At the PBE level, rhombohedral Ca₈O₁₀SnZn (space group R3̄m) shows a computed Eg of 1.71 eV.